First-principles data

compound; symmetry; system; functional; result
NbVMo2(110) surface; Fm-3m; film thickness 6.6 Å; DFT (r2SCAN); density of states within about 0.2 eV of the Fermi level 1.158 states/eV per atom
Ir2Co3; I4/mmm; (110) surface, 5.6 Å film; DFT (r2SCAN); "density of states within about 0.2 eV of the Fermi level 1.112 states/eV per atom; spin polarisation near the Fermi level -25.96 %; largest spin moment on one atom 2.104 μB"
IrGa2; P-62m; (10-10) surface, 18.4 Å film; DFT (LDA); density of states within about 0.2 eV of the Fermi level 0.390 states/eV per atom
SrPd2Sb2; -; (100) film, about 14 Å thick; hybrid DFT (HSE06); density of states within about 0.2 eV of the Fermi level 0.359 states/eV per atom